Computed values

HSE06-D3(BJ)//r²SCAN+rVV10 predicts that the etch reaction AlF3(s) + 3 CF3COOH(g) → Al(CF3COO)3(g) + 3 HF(g) of bulk crystalline AlF3 (space group R-3c) (remark: only r2SCAN+rVV10 has a lab check's verdict) has an overall reaction energy per removed atom of 3.10 eV. r²SCAN+rVV10 gives the reaction La* + 3 Cl* + 2 HNMe2(g) → La vacancy + LaCl(NMe2)2(g) + 2 HCl(g) at a top La atom (originally bonded to 8 Cl) on LaCl3 (10-10) (surface unit cell of 1.96 nm²) (remark: this method missed its lab check on which materials etch) an overall reaction energy per removed atom of 7.68 eV. r²SCAN+rVV10 gives the etch reaction GaF3(s) + en(g) → GaF3(en)(g) (en = ethylenediamine) of bulk crystalline GaF3 (space group R-3c) an overall reaction energy per removed atom of 0.76 eV. RPBE//r²SCAN+rVV10 predicts that the reaction Mg* + 2 Cl* + 2 Hacnac(g) → Mg vacancy + Mg(acnac)2(g) + 2 HCl(g) (acnac = 4-iminopent-2-en-2-olate) at a top Mg atom (originally bonded to 5 Cl) on MgCl2 (10-14) (surface unit cell of 1.56 nm²) (remark: r2SCAN+rVV10 missed its lab check on which materials etch) has an overall reaction energy per removed atom of 1.74 eV.